Q: What does HSE06 on r²SCAN+rVV10 geometries give for indium- and lanthanum-codoped wurtzite AlN, with 16.7% and 16.7% of cation sites occupied, respectively (unstressed, one Al₃₂In₈La₈N₄₈ SQS, uniform polarity inversion across the flat-layer hexagonal state)?
A: The computed bandgap (at the transition state) is 2.4 eV.

Q: What does HSE06 on r²SCAN+rVV10 geometries give for layered hexagonal Al₀.₇₅Sc₀.₂₅N with Zr donors on 6.25% of the cation sublattice and compensating metal-site vacancies on 2.08% of it, flat layers imposed (wz (0001) in-plane lattice, ε_∥ = 0%, 1 SQS, Al₃₂Sc₁₂Zr₃N₄₈) (remark: this method missed its lab check)?
A: The computed bandgap (counting any defect levels) is 2.7 eV.

Q: What does HSE06 on r²SCAN+rVV10 geometries give for 4-layer GaSe with AbbA CaaC AbbA BccB stacking (site order: bottom to top, uppercase = anion) (remark: not checked against measurements)?
A: The computed bandgap is 2.1 eV.

Q: What does HSE06 on r²SCAN+rVV10 geometries give for polar orthorhombic (Pca21) Hf0.5Zr0.5O2 with Al on 3.12% of the cation sites, Sc on 3.12% of the cation sites and compensating vacancies on 1.56% of the O sites (stress-free, one quasi-random Hf15Zr15AlScO63 cell, lowest unconstrained path found for polarization reversal in 32 formula units)?
A: The computed bandgap (at the transition state) is 5.7 eV.

Q: What does r²SCAN+rVV10 give for wz-ZnO with a cation-site Ca concentration of 25% ((0001) film, -2% epitaxial strain, one Zn₃₆Ca₁₂O₄₈ SQS supercell) (remark: the same calculation in HSE06 missed its lab check)?
A: The computed bandgap (counting any defect levels) is 1.9 eV.

Q: What does HSE06 on r²SCAN+rVV10 geometries give for wurtzite MgO with 1 Zn on Mg sites in a 16-formula-unit supercell (stress-free, space group Amm2) (remark: not checked against measurements; the wurtzite cell's phonons weren't tested)?
A: The computed bandgap is 4.9 eV.

Q: What does GGA-PBEsol give for the antipolar Pbca phase of HfO₂ with Nd substituted on 6.25% of the cation sites and 1.56% of the O sites vacant for charge compensation (polar-phase (001) in-plane lattice, ε_∥ = -2%, this phase in its lowest-energy epitaxial orientation, single quasirandom Hf₃₀Nd₂O₆₃ supercell) (remark: not checked against measurements; 4f levels left out)?
A: The computed bandgap (counting any defect levels) is 3.6 eV.

Q: What does optB86b-vdW give for a parallel bilayer of H-WTe2 on HfS2 in AbC AbA stacking (sites lettered from the bottom, anions in capitals, strained to a common lattice) (remark: not checked against measurements; rough, as the gap is nearly or fully closed; a negative gap means that bands overlap)?
A: The computed bandgap is 0.0 eV.

Task: estimate the GGA-PBEsol result for an anatase TiO₂ supercell of 16 formula units with 1 Ti replaced by Dy and 1 H added interstitially (lowest in energy of the configurations tested, no applied stress, space group Pm) (remark: not checked against measurements; 4f levels left out).
Answer: computed bandgap 2.2 eV

Task: estimate the LDA result for ZB AlN containing 8.33% strontium and 8.33% titanium (cation basis) (zero external stress, random alloy modelled by one Al₄₀Sr₄Ti₄N₄₈ SQS) (remark: the same calculation in HSE06 missed its lab check).
Answer: computed bandgap (counting any defect levels) 1.6 eV

Q: What does HSE06 on r²SCAN+rVV10 geometries give for polar orthorhombic (Pca21) HfO2 with In on 6.25% of the cation sites and compensating vacancies on 1.56% of the O sites ((111) film at -2% biaxial strain, one quasi-random Hf30In2O63 cell, uniform polarization reversal with the polar and spacer layers swapping roles)?
A: The computed bandgap (at the transition state) is 5.2 eV.

Task: estimate the HSE06 on r²SCAN+rVV10 geometries result for bilayer MoSSe with the Se–Se interface (S–Mo–Se/Se–Mo–S) and AbA BcB stacking (compressed along the stacking direction at 8 GPa, stacking written bottom first, anions in caps) (remark: not checked against measurements).
Answer: computed bandgap 1.3 eV

Task: estimate the HSE06 on r²SCAN+rVV10 geometries result for Y-substituted polar orthorhombic ZrO₂ with Y on 12.5% of cation sites and 3.12% of the O sites vacant to compensate it (polar-phase (001) in-plane lattice, ε_∥ = -2%, this phase in its lowest-energy epitaxial orientation, single quasirandom Zr₂₈Y₄O₆₂ supercell) (remark: not checked against measurements).
Answer: computed bandgap (counting any defect levels) 5.0 eV

Q: What does LDA give for zinc blende Al0.67Sc0.33N with Ca on 8.33% of the cation sites and Hf on 8.33% of the cation sites (stress-free, one quasi-random Al24Sc16Hf4Ca4N48 cell) (remark: the same calculation in HSE06 missed its lab check)?
A: The computed bandgap (counting any defect levels) is 1.9 eV.

Q: What does r²SCAN+rVV10 give for a parallel bilayer of CdI2-type PbCl2 in AbC AbC stacking (sites lettered from the bottom, anions in capitals) (remark: not checked against measurements)?
A: The computed bandgap is 3.3 eV.

Q: What does HSE06 on r²SCAN+rVV10 geometries give for the antipolar Pbca phase of HfO₂ with Gd substituted on 6.25% of the cation sites and 1.56% of the O sites vacant for charge compensation (polar-phase (001) in-plane lattice, ε_∥ = -1%, this phase in its lowest-energy epitaxial orientation, single quasirandom Hf₃₀Gd₂O₆₃ supercell) (remark: not checked against measurements; 4f levels left out)?
A: The computed bandgap (counting any defect levels) is 5.6 eV.

Task: estimate the r²SCAN+rVV10 result for layered hexagonal AlN with Zr donors on 6.25% of the cation sublattice and compensating metal-site vacancies on 2.08% of it, flat layers imposed (wz (0001) in-plane lattice, ε_∥ = +2%, 1 SQS, Al₄₄Zr₃N₄₈) (remark: the same calculation in HSE06 missed its lab check).
Answer: computed bandgap (counting any defect levels) 2.9 eV

Task: estimate the r²SCAN+rVV10 result for Al₀.₇₅Sc₀.₂₅N:Zn,Zr (8.33 and 8.33 cat%, respectively), layered hexagonal structure with the layers fixed flat (zero external stress, random alloy modelled by one Al₂₈Sc₁₂Zr₄Zn₄N₄₈ SQS) (remark: the same calculation in HSE06 missed its lab check).
Answer: computed bandgap (counting any defect levels) 1.5 eV

Task: estimate the HSE06 on r²SCAN+rVV10 geometries result for Be/Hf co-doped rocksalt AlN with 25% Be and 25% Hf on the cation sites (zero external stress, random alloy modelled by one Al₂₄Be₁₂Hf₁₂N₄₈ SQS) (remark: this method missed its lab check).
Answer: computed bandgap (counting any defect levels) 2.9 eV

Q: What does HSE06 on r²SCAN+rVV10 geometries give for a (110) superlattice of perovskite BaTiO3 and BaSnO3 (1 and 1 cation planes in turn, stress-free, space group P4mm) (remark: not checked against measurements)?
A: The computed bandgap is 4.2 eV.

Q: What does HSE06 on r²SCAN+rVV10 geometries give for polar orthorhombic (Pca21) HfO2 with La on 12.5% of the cation sites and compensating vacancies on 3.12% of the O sites, with the dopants filling adjacent cation planes in turn, normal to the polar phase's c axis (stress-free, Hf28La4O62 cell, lowest unconstrained path found for polarization reversal in 32 formula units) (remark: the polar phase is strongly distorted)?
A: The computed bandgap (at the transition state) is 4.8 eV.

Q: What does LDA give for Er-substituted polar orthorhombic Hf₀.₅Zr₀.₅O₂ with Er on 6.25% of cation sites and 1.56% of the O sites vacant to compensate it (polar-phase (001) in-plane lattice, ε_∥ = +2%, this phase in its lowest-energy epitaxial orientation, single quasirandom Hf₁₅Zr₁₅Er₂O₆₃ supercell) (remark: not checked against measurements; 4f levels left out)?
A: The computed bandgap (counting any defect levels) is 3.4 eV.

Q: What does HSE06 on r²SCAN+rVV10 geometries give for Si- and Ti-codoped o-HfO₂ (Pca2₁), Si at 3.12% and Ti at 3.12% of the cation sublattice (σ = 0, Hf₃₀SiTiO₆₄ SQS (one configuration), lowest path found for P reversal of 32 f.u., no constraint on the path)?
A: The computed bandgap (at the transition state) is 5.0 eV.

Q: What does HSE06 on r²SCAN+rVV10 geometries give for polar orthorhombic (Pca21) ZrO2 with uncompensated vacancies on 3.12% of the O sites ((111) film at 0% biaxial strain, Zr32O62 cell, uniform polarization reversal through the tetragonal structure)?
A: The computed bandgap (at the transition state) is 2.0 eV.